Relaxed structures from a DFT study of an O vacancy near the interface of amorphous SiO2 on β-Ga2O3(-201)

They can include metastable forms and reference structures, such as a clean host or a free molecule. Learned potentials proposed many of the starting structures, and made any amorphous part.

A periodic cell (Ga60O155Si33), relaxed in HSE06:
248
Lattice="10.5862 0 0 0.3246 10.5813 0 0 0 27.0751" pbc="T T T"
Ga 4.16 6.786 0.282
Ga 8.024 0.616 0.388
Ga 10.304 2.949 0.738
O 9.799 1.162 0.872
O 3.518 5.177 0.907
O 5.863 7.177 0.912
O 8.065 9.411 0.916
Ga 1.664 5.052 0.999
O 9.125 6.55 1.092
O 2.061 0.39 1.215
O 10.766 8.911 1.246
O 1.425 3.219 1.257
O 3.108 8.014 1.324
Ga 6.39 8.852 1.34
O 6.927 1.63 1.417
O 4.109 2.383 1.496
O 6.277 4.495 1.5
O 5.128 10.106 1.53
O 9.021 3.878 1.61
Ga 4.532 4.093 2.213
Ga 1.554 7.313 2.189
Ga 0.194 0.058 2.301
Ga 5.296 1.203 2.35
Ga 7.395 3.214 2.314
Ga 9.069 8.468 2.28
Ga 2.47 2.125 2.417
Ga 6.506 6.123 2.39
Ga 3.508 9.598 2.421
Ga 9.52 5.447 2.628
O 7.202 8 2.984
O 0.788 1.539 3.321
O 1.725 9.304 3.288
O 9.548 10.042 3.281
O 5.034 5.68 3.432
O 10.003 7.209 3.4
O 3.485 0.745 3.463
O 5.777 2.859 3.47
O 3 3.664 3.468
O 7.865 5.318 3.513
O 6.375 0.089 3.638
O 8.53 2.276 3.661
O 0.148 4.41 3.656
O 4.537 8.532 3.678
O 2.291 6.514 3.751
Ga 8.042 0.597 4.169
Ga 10.225 2.701 4.186
Ga 1.855 4.804 4.271
Ga 4 6.891 4.276
Ga 6.191 9.043 4.265
Ga 1.544 9.399 5.172
Ga 3.406 0.92 5.305
Ga 5.576 3.066 5.274
Ga 9.939 7.296 5.275
Ga 7.748 5.21 5.362
O 1.027 7.756 5.833
O 3.206 9.823 5.84
O 5.088 1.39 5.879
O 7.267 3.528 5.88
O 9.464 5.619 5.875
O 0.064 0.01 6.005
O 7.898 0.697 6.047
O 8.728 8.481 5.995
O 2.262 2.127 6.099
O 10.103 2.81 6.056
O 4.434 4.238 6.11
O 1.67 4.902 6.11
O 6.564 6.407 6.058
O 3.825 7.017 6.114
O 6.011 9.151 6.086
Ga 9.396 10.018 7.013
Ga 6.087 0.346 7.127
Ga 0.696 1.538 7.066
Ga 8.295 2.437 7.075
Ga 2.889 3.654 7.135
Ga 10.501 4.53 7.117
Ga 5.032 5.783 7.118
Ga 2.067 6.667 7.092
Ga 7.189 7.919 7.112
Ga 4.215 8.796 7.123
O 9.5 1.215 8.077
O 3.259 5.408 8.128
O 0.519 6.08 8.116
O 5.426 7.545 8.099
O 2.666 8.197 8.109
O 7.606 9.666 8.077
O 4.84 10.349 8.112
O 6.77 1.861 8.169
O 1.095 3.31 8.162
O 8.937 3.941 8.157
O 10.399 8.945 8.248
O 1.691 0.483 8.327
O 6.091 4.712 8.331
O 8.241 6.803 8.293
O 3.916 2.603 8.394
Ga 9.927 7.274 8.829
Ga 7.769 5.138 8.912
Ga 1.499 9.388 8.855
Ga 3.366 0.936 8.975
Ga 5.598 3.052 8.969
Ga 9.351 1.329 9.921
Ga 7.426 9.81 9.946
Ga 0.951 3.416 10.038
Ga 3.125 5.515 9.982
Ga 5.264 7.662 9.96
O 6.988 8.083 10.399
O 9.147 10.242 10.399
O 4.816 5.961 10.474
O 0.409 1.764 10.581
O 2.627 3.869 10.618
O 9.819 7.298 10.682
O 4.183 8.907 10.689
O 1.31 9.406 10.69
O 5.976 0.353 10.819
O 3.14 1.134 10.789
O 5.63 3.232 10.824
O 7.665 5.194 10.784
O 2.028 6.757 10.773
O 10.36 4.568 10.933
O 8.319 2.281 11.258
Ga 7.972 7.032 11.606
Ga 10.217 9.165 11.602
Ga 0.491 6.176 11.691
Ga 2.692 8.36 11.741
Ga 5.735 4.914 11.805
Ga 1.484 0.691 11.905
Ga 6.417 1.829 11.967
Ga 3.534 2.788 12.017
Ga 8.77 4.131 11.983
Ga 4.658 10.442 11.951
O 8.64 8.645 12.45
O 10.374 0.162 12.633
O 6.364 6.469 12.627
O 2.933 9.994 12.682
O 4.756 1.579 12.774
O 4.192 4.409 12.831
O 0.686 7.855 12.832
Ga 9.119 1.405 12.908
O 1.92 2.3 12.929
O 8.963 5.946 12.943
O 1.414 5.152 13.018
O 3.647 7.274 13.007
O 6.976 3.685 13.171
O 5.694 9.367 13.177
O 7.481 0.739 13.334
O 9.685 3.095 13.341
Ga 7.47 9.51 13.523
Ga 3.09 5.674 13.582
Ga 0.837 3.535 13.737
Ga 5.38 7.633 13.716
Si 8.402 6.574 14.412
O 7.379 7.849 14.516
Si 0.544 7.882 14.463
Si 6.982 3.869 14.823
O 0.848 9.38 14.949
O 9.764 7.223 15.039
O 1.649 6.861 15.061
O 7.787 5.255 15.157
O 0.749 4.187 15.447
O 4.829 7.258 15.407
O 7.648 2.555 15.522
O 5.493 3.977 15.494
O 9.256 0.406 15.633
O 3.14 5.162 15.642
Si 1.501 5.497 15.947
Si 0.484 10.448 16.098
O 1.15 1.147 16.294
Si 8.103 1.284 16.4
O 3.233 2.804 16.427
Si 4.178 4.106 16.402
Si 4.857 8.05 16.766
O 3.905 9.385 16.846
O 6.857 0.375 16.906
O 6.382 8.506 17.142
Si 2.119 2.013 17.292
O 0.949 5.936 17.373
O 0.516 9.566 17.439
O 8.905 1.746 17.712
O 4.491 4.594 17.92
O 4.263 7.16 18.002
Si 6.746 9.812 18.006
O 3.026 1.069 18.208
O 8.12 4.168 18.191
O 1.298 2.956 18.326
Si 3.809 10.125 18.294
O 9.154 6.446 18.718
Si 4.881 5.919 18.808
O 6.482 6.134 18.809
Si 10.773 6.282 18.758
O 5.36 10.145 18.831
Si 8.46 2.751 18.872
Si 0.996 9.221 18.941
O 7.986 9.542 19.021
Si 7.911 5.485 19.109
O 2.582 9.467 19.149
O 0.768 7.67 19.291
O 7.086 2.235 19.563
Si 0.637 3.459 19.727
O 0.553 5.07 19.742
O 10.543 10.104 19.831
O 9.73 2.846 19.862
O 4.319 5.899 20.325
Si 8.996 9.815 20.265
O 7.903 4.997 20.65
Si 6.944 1.588 21.05
O 1.444 3.07 21.047
O 8.092 0.471 21.104
O 5.478 0.946 21.262
O 9.097 8.582 21.311
O 3.308 10.336 21.727
Si 4.403 5.611 21.935
Si 7.308 4.375 22.026
O 7.337 2.758 22.087
Si 4.147 0.846 22.175
O 5.746 4.746 22.173
O 3.546 2.321 22.26
O 3.04 4.824 22.338
Si 2.341 3.368 22.354
O 0.882 8.854 22.534
Si 9.827 8.696 22.76
Si 2.168 9.826 22.826
O 4.533 6.902 22.911
O 8.279 4.944 23.175
O 1.219 0.628 23.339
O 9.257 10.029 23.498
O 9.356 7.368 23.561
O 4.617 0.471 23.67
O 1.435 3.15 23.705
O 3.071 9.207 24.008
Si 8.29 6.26 24.111
O 6.767 6.717 24.204
Si 0.903 1.781 24.399
Si 5.236 7.182 24.38
O 9.904 1.644 24.698
O 5.486 8.753 24.746
Si 4.397 9.911 24.654
Si 8.983 0.29 24.878
O 8.718 5.847 25.602
O 4.344 6.582 25.563
O 7.68 0.763 25.671
O 1.617 1.51 25.843
O 9.922 9.757 25.903
O 4.05 10.567 26.091
O 0.234 7.287 26.283
O 1.796 9.442 26.318
Si 2.237 0.243 26.662
Si 9.806 6.087 26.739
Si 0.369 8.838 26.679
O 10.727 4.732 26.838

A periodic cell (Ga120O311Si66, charge +2), relaxed in HSE06:
497
Lattice="10.9108 10.5813 0 -10.2616 10.5813 0 0 0 27.0751" pbc="T T T"
Ga 2.187 4.274 0.074
Ga 4.007 6.807 0.274
Ga -6.493 6.852 0.332
Ga 8.249 11.102 0.316
Ga -2.272 11.21 0.354
Ga -0.016 13.527 0.632
Ga 2.061 15.371 0.694
O 3.486 5.127 0.901
O 5.692 7.16 0.93
O 7.96 9.348 0.892
O 10.023 11.463 0.929
O -0.497 11.742 0.858
O 3.81 15.777 0.881
O 1.407 3.002 1.036
O -4.764 7.202 0.972
O -2.548 9.429 0.965
O -0.024 6.095 1.056
O -1.309 17.156 1.065
O 0.143 8.942 1.222
O -8.137 10.909 1.194
O 2.367 11.02 1.222
O 1.705 13.669 1.196
Ga -0.304 2.531 1.346
O 2.859 7.987 1.268
Ga 6.28 8.818 1.288
O 7.184 12.172 1.343
O 0.49 19.401 1.278
O -7.567 8.025 1.391
Ga -4.232 8.877 1.371
O -3.308 12.257 1.417
O -6.155 12.983 1.445
O -1.569 3.809 1.466
O -4.339 4.512 1.475
O 5.039 10.095 1.47
O 4.391 12.981 1.476
O -4.017 15.069 1.499
O -5.458 10.153 1.555
O -1.217 14.488 1.563
O 1.121 16.571 1.687
Ga 7.66 13.758 2.201
Ga 4.827 14.671 2.229
Ga -1.327 18.947 2.247
Ga 1.273 7.637 2.298
Ga 0.482 10.765 2.271
Ga -4.921 11.832 2.311
Ga 5.558 11.767 2.317
Ga -2.826 13.87 2.311
Ga -5.727 14.662 2.292
Ga -4.123 6.12 2.402
Ga -7.091 9.637 2.411
Ga 3.43 9.624 2.359
Ga -7.772 12.635 2.357
Ga -3.777 16.696 2.373
Ga 1.779 18.126 2.413
Ga 0.684 21.056 2.36
Ga -0.981 5.343 2.478
Ga -1.629 8.698 2.459
Ga 2.768 12.72 2.451
Ga -0.605 16.052 2.56
O 0.55 1.644 3.038
O 7.092 7.964 2.962
O -3.396 8.065 3.026
O -0.573 7.308 3.259
O -8.94 9.34 3.35
O 1.648 9.354 3.278
O 9.411 9.95 3.311
O -1.034 10.185 3.343
O 2.93 3.603 3.406
O -2.637 5.422 3.382
O 4.954 5.679 3.394
O 3.781 11.338 3.449
O 1.102 12.149 3.363
O 6.076 13.451 3.426
O 3.292 14.288 3.434
O -0.29 17.843 3.428
O 2.144 6.441 3.486
O -6.891 11.33 3.476
O -4.53 13.446 3.468
O -2.373 15.882 3.456
O 5.348 16.261 3.451
O -2.105 2.23 3.56
O 0.107 4.314 3.575
O 4.417 8.518 3.591
O 6.605 10.645 3.591
O -3.896 10.71 3.629
O -6.063 8.555 3.66
O -1.748 12.925 3.663
O 0.44 14.987 3.744
O 2.618 17.142 3.781
Ga 1.796 4.761 4.192
Ga 3.837 6.879 4.16
Ga 6.07 9.018 4.226
Ga 8.263 11.147 4.153
Ga -2.274 11.288 4.226
Ga -0.052 13.305 4.237
Ga -0.477 2.682 4.258
Ga -6.586 6.913 4.297
Ga -4.441 9.108 4.295
Ga 2.144 15.429 4.257
Ga -0.665 7.33 5.228
Ga 1.504 9.467 5.2
Ga 5.89 13.676 5.246
Ga -2.843 5.255 5.277
Ga -9.076 9.405 5.277
Ga -6.894 11.514 5.33
Ga 3.71 11.538 5.302
Ga -4.703 13.64 5.291
Ga -2.523 15.792 5.308
Ga -0.374 17.898 5.296
O 1.032 7.76 5.706
O -3.303 3.559 5.777
O -1.114 5.634 5.755
O -7.389 9.821 5.842
O 3.19 9.846 5.793
O 5.404 11.996 5.838
O 1.315 18.336 5.849
O -1.874 8.514 5.936
O -5.199 11.959 5.863
O -3.014 14.116 5.865
O -0.836 16.222 5.89
O 0.02 0.065 5.981
O 1.631 4.909 6.028
O -4.03 6.431 5.999
O 6.541 6.408 6.006
O 3.754 6.998 6.006
O 8.687 8.514 5.995
O 5.955 9.15 6.043
O 0.35 10.635 6.016
O 8.181 11.311 6.019
O 2.197 2.14 6.066
O -0.531 2.825 6.064
O -6.766 7.037 6.122
O -4.596 9.174 6.1
O -2.402 11.312 6.074
O 2.558 12.733 6.089
O -0.196 13.403 6.093
O -5.871 14.816 6.066
O 4.747 14.839 6.087
O 1.983 15.505 6.11
Ga 2.049 6.68 7.035
Ga -1.221 10.049 7.036
Ga 9.343 10.047 7.023
Ga 0.66 1.561 7.11
Ga -2.342 2.477 7.075
Ga 2.852 3.669 7.11
Ga -0.115 4.567 7.092
Ga -5.563 5.795 7.111
Ga 5.003 5.79 7.051
Ga -3.408 7.933 7.097
Ga 7.152 7.923 7.078
Ga 4.19 8.82 7.088
Ga 6.375 10.958 7.118
Ga 0.995 12.158 7.102
Ga -1.997 13.053 7.113
Ga 3.194 14.257 7.129
Ga 0.208 15.134 7.129
Ga 2.369 17.243 7.109
Ga -6.386 8.799 7.153
Ga -4.204 10.947 7.161
O 0.491 6.118 8.037
O 5.375 7.548 8.043
O 2.631 8.218 8.033
O -1.128 1.242 8.073
O 1.061 3.333 8.135
O -1.68 3.991 8.101
O 3.221 5.42 8.078
O -5.161 7.547 8.093
O -7.948 8.208 8.103
O -2.987 9.674 8.07
O 7.561 9.693 8.052
O -5.771 10.359 8.119
O 4.805 10.374 8.072
O -0.795 11.812 8.098
O 7.054 12.487 8.129
O 3.574 15.999 8.128
O 0.815 16.677 8.121
O -2.341 6.812 8.239
O -0.187 8.943 8.201
O -3.537 12.469 8.167
O 1.397 13.907 8.166
O -1.358 14.55 8.166
O 0.119 19.542 8.22
O -4.499 4.724 8.297
O -8.586 11.061 8.308
O 2.004 11.071 8.311
O -4.207 15.309 8.29
O -2.055 17.406 8.271
O -6.377 13.189 8.355
O 4.224 13.199 8.374
Ga -0.671 7.293 8.825
Ga 1.486 9.397 8.847
Ga -0.37 17.876 8.823
Ga -2.837 5.17 8.912
Ga -2.538 15.747 8.906
Ga 1.796 19.973 8.869
Ga -6.919 11.531 8.981
Ga 3.672 11.536 8.974
Ga -4.709 13.665 8.968
Ga 5.892 13.666 8.974
Ga -1.253 1.327 9.937
Ga 3.104 5.521 9.95
Ga 5.239 7.664 9.925
Ga 7.408 9.807 9.94
Ga 0.938 3.42 10.036
Ga -5.326 7.655 9.97
Ga -3.161 9.803 9.961
Ga -0.922 11.912 9.951
Ga 3.437 16.1 9.993
Ga 1.26 14.007 10.052
O 4.798 5.96 10.432
O -3.594 8.066 10.369
O 6.965 8.076 10.361
O -1.431 10.226 10.373
O 9.138 10.228 10.365
O 0.409 1.757 10.545
O 5.138 16.531 10.462
O 2.623 3.869 10.579
O 4.159 8.912 10.645
O 0.734 12.346 10.573
O 2.945 14.449 10.611
O 2.005 6.762 10.733
O -0.776 7.298 10.666
O -6.41 8.902 10.687
O 1.296 9.401 10.673
O -0.46 17.887 10.672
O 1.621 19.991 10.692
O -2.926 5.204 10.772
O -4.285 10.931 10.822
O 6.287 10.946 10.793
O -7.131 11.72 10.785
O 3.456 11.722 10.782
O -4.656 13.821 10.818
O 5.951 13.827 10.82
O -2.623 15.78 10.775
O 2.34 17.345 10.773
O -0.243 4.571 10.91
O 0.077 15.155 10.935
O -1.956 12.858 11.27
O 8.632 12.861 11.258
Ga -2.629 7.035 11.613
Ga -0.375 9.166 11.606
Ga -2.318 17.619 11.6
Ga -0.062 19.745 11.603
Ga 0.481 6.178 11.682
Ga 2.682 8.36 11.721
Ga 0.799 16.761 11.694
Ga -7.899 8.357 11.751
Ga -4.554 15.509 11.792
Ga 6.042 15.498 11.825
Ga 4.646 10.449 11.936
Ga -8.788 11.276 11.904
Ga 1.799 11.283 11.91
Ga -1.829 4.135 11.982
Ga -5.93 10.441 11.961
Ga -3.846 12.416 11.975
Ga 6.735 12.412 11.959
Ga -6.733 13.377 12.012
Ga 3.845 13.38 12.031
Ga -1.514 14.717 11.992
O -1.966 8.655 12.431
O 8.607 8.657 12.422
O -4.237 6.481 12.618
O 6.337 6.479 12.606
O 0.101 10.748 12.625
O 10.681 10.752 12.616
O -7.661 9.998 12.676
O 2.924 9.994 12.661
O 4.175 4.419 12.818
O 0.683 7.861 12.822
O -5.513 12.163 12.767
O 5.073 12.165 12.761
O 4.498 15 12.84
O 0.997 18.438 12.831
O 1.907 2.308 12.905
O -1.625 5.953 12.934
Ga 9.432 11.989 12.944
O 2.234 12.884 12.928
O -1.316 16.536 12.931
O 1.41 5.15 12.991
O -6.944 7.277 13.022
O 3.636 7.274 12.981
Ga -1.149 11.989 12.951
O 1.733 15.731 13.009
O 5.682 9.367 13.149
O -4.897 9.363 13.181
O -3.282 14.257 13.173
O 7.299 14.279 13.167
O -0.905 3.101 13.333
O -2.788 11.317 13.347
O 7.788 11.321 13.328
O -0.58 13.682 13.344
Ga -3.121 9.508 13.535
Ga 7.453 9.51 13.524
Ga 3.076 5.684 13.592
Ga 3.397 16.266 13.612
Ga 0.834 3.541 13.733
Ga -5.212 7.632 13.74
Ga 5.359 7.64 13.709
Ga 1.157 14.122 13.746
Si -2.17 6.575 14.416
Si -1.864 17.155 14.411
O -3.198 7.846 14.513
O 7.37 7.847 14.501
Si 0.559 7.885 14.46
Si 0.868 18.457 14.466
Si -3.596 3.874 14.827
Si -3.266 14.439 14.832
O 1.661 6.846 15.037
O -0.809 7.228 15.032
O 0.868 9.377 14.956
O -0.504 17.806 15.034
O 1.175 19.953 14.953
O 1.97 17.423 15.052
O -2.776 5.252 15.155
O -2.466 15.832 15.152
O 0.758 4.189 15.438
O -5.731 7.244 15.436
O 4.816 7.276 15.4
O -2.591 13.132 15.538
O 7.976 13.135 15.516
O -4.753 14.558 15.495
O 5.831 14.581 15.495
O 1.089 14.762 15.456
O 3.154 5.161 15.643
O 9.599 11.007 15.619
O -0.97 10.995 15.65
O 3.475 15.753 15.68
Si 1.515 5.493 15.949
Si 1.832 16.072 15.969
Si 0.519 10.444 16.116
Si -10.09 10.451 16.097
O -9.083 11.719 16.272
O 1.518 11.719 16.303
Si 4.194 4.104 16.406
Si -2.123 11.867 16.43
Si 8.443 11.87 16.404
O -7.007 13.38 16.405
O 3.6 13.388 16.436
Si 4.531 14.699 16.429
Si -5.689 8.03 16.802
Si 4.871 8.049 16.773
O -6.659 9.35 16.871
O 3.927 9.387 16.867
O 7.211 10.946 16.914
O -3.363 10.953 16.942
O 6.401 8.497 17.138
O -4.166 8.503 17.163
Si -8.113 12.58 17.271
Si 2.486 12.592 17.298
O 0.962 5.937 17.369
O 1.263 16.524 17.38
O 0.843 20.168 17.448
O 0.561 9.56 17.456
O -1.662 1.76 17.708
O -1.309 12.327 17.736
O 4.498 4.587 17.927
O 4.872 15.173 17.947
O 4.291 7.15 18.008
Si -3.811 9.808 18.036
Si 6.776 9.796 18.01
O -6.254 7.145 18.057
O -7.199 11.643 18.185
O 3.392 11.656 18.223
O -2.097 14.733 18.233
O 1.325 2.943 18.301
O -2.406 4.179 18.26
Si -6.756 10.116 18.304
Si 3.846 10.13 18.315
O 1.663 13.55 18.316
Si 4.896 5.908 18.823
Si 0.241 6.271 18.781
O -1.376 6.456 18.783
O -5.206 10.138 18.847
O 5.399 10.138 18.848
O -3.762 16.685 18.839
Si 0.528 16.865 18.783
O -1.091 17.019 18.768
Si -2.078 2.741 18.897
Si -5.637 5.9 18.861
O -4.038 6.119 18.894
Si -1.74 13.319 18.914
Si 1.328 19.814 18.949
Si 1.045 9.205 18.958
O 8.018 9.507 19.016
O -2.583 9.535 19.067
Si -2.329 16.048 19.147
Si -2.603 5.484 19.195
O -7.998 9.486 19.16
O 2.624 9.478 19.18
O 0.851 7.648 19.305
O 1.111 18.26 19.292
O -3.113 12.793 19.607
O 7.467 12.809 19.603
Si 0.686 3.429 19.714
O 0.612 5.041 19.743
Si 1.032 14.043 19.732
O 0.927 15.654 19.76
O -0.8 2.808 19.876
O -0.009 10.059 19.857
O -0.457 13.418 19.894
O 0.286 20.685 19.851
O 4.328 5.899 20.343
Si -1.555 9.789 20.298
Si 9.004 9.776 20.279
O 4.731 16.444 20.39
O -2.569 5.007 20.745
O -2.336 15.554 20.688
O 1.508 3.018 21.019
O 1.915 13.655 21.012
O -2.088 11.046 21.142
O 8.369 10.97 21.14
Si -3.261 12.137 21.087
Si 7.305 12.166 21.087
O -4.704 11.442 21.31
O 5.789 11.633 21.284
O -1.119 19.111 21.308
O -1.476 8.56 21.358
O -7.203 10.243 21.739
O 3.296 10.37 21.781
Si 4.408 5.596 21.951
Si 4.851 16.121 21.99
Si -3.16 4.335 22.102
O -2.916 13.318 22.131
O 7.811 13.298 22.128
Si -2.95 14.935 22.054
Si -6.06 11.358 22.185
Si 4.5 11.419 22.235
O -6.654 12.839 22.221
O 6.167 15.212 22.203
O -4.509 15.319 22.191
Si 2.399 3.3 22.326
O 3.068 4.768 22.351
Si 2.703 13.958 22.386
O 3.46 15.386 22.403
O 3.862 12.861 22.499
O 1.268 19.326 22.534
O 0.875 8.876 22.598
Si -0.764 8.688 22.811
Si -8.348 9.711 22.822
Si -0.382 19.209 22.751
Si 2.16 9.852 22.876
O -5.817 6.789 23.003
O 4.51 6.874 22.96
O -2.014 15.513 23.225
O -2.251 4.921 23.305
O -8.98 11.087 23.346
O 1.543 11.228 23.431
O -1.337 10.037 23.529
O 9.362 9.983 23.488
O -1.242 7.379 23.648
O -0.914 17.919 23.579
O 1.504 3.042 23.679
O 5.074 10.894 23.651
O -5.649 11.019 23.713
O 1.67 13.797 23.657
O -7.437 9.079 23.999
O 3.066 9.212 24.047
Si -2 16.838 24.143
Si -2.161 6.193 24.301
O 6.737 6.732 24.256
Si 0.997 1.676 24.389
Si 5.183 7.124 24.446
Si 1.199 12.44 24.406
Si -5.207 7.109 24.493
O -3.691 6.553 24.637
Si -6.115 9.795 24.635
O -4.946 8.708 24.684
Si 4.393 9.894 24.7
O -0.564 1.525 24.777
O -0.374 12.241 24.76
Si 9.364 10.796 24.877
Si -1.323 10.9 24.884
O 5.37 8.666 24.982
O 4.261 6.442 25.584
O -6.246 6.664 25.634
O 8.028 11.304 25.603
O -1.576 16.428 25.634
O -1.446 5.801 25.724
O -2.639 11.395 25.655
O -8.44 12.025 25.794
O 9.855 9.642 25.94
O 1.955 12.316 25.862
O 1.022 4.904 25.993
O -0.799 9.78 25.969
O 0.528 7.486 26.085
O -6.472 10.341 26.124
O 4.031 10.715 26.058
O -8.831 9.408 26.302
O 1.714 9.728 26.251
O 0.578 17.794 26.316
Si -0.031 6.023 26.461
Si 0.386 8.97 26.64
Si -7.955 10.718 26.642
Si 2.565 11.025 26.649
O 0.427 15.224 26.707
Si 0.678 19.347 26.692
Si -0.488 16.638 26.777
